[BiCl₂(OH)(H₂O)₂]⁰(aq), square pyramidal, singlet
functional: B3LYP-D4/C-PCM with 12 explicit outer waters
av. Bi–Cl bond distance: 2.681 Å
average Bi–OH bond length: 2.142 Å
Bi–water bond distance (avg.): 2.511 Å
H-bond count with outer waters (solute as donor): 5
number of solute–outer water hydrogen bonds with the solute as acceptor: 4